Compound; Symmetry; Functional; Remark; Mass per unit volume [g/cm3]; avg. NN distance rNN [Å]; a [Å]; b-axis lattice constant [Å]; Lattice parameter c [Å]; Average distance from the Fe site to its 12 nearest neighbors [Å]
orthorhombic Cr-Fe compound Cr₃Fe₅; Cmmm; PBEsol; doubtful; 8.621; 2.440; 6.946; 6.958; 3.469; 2.454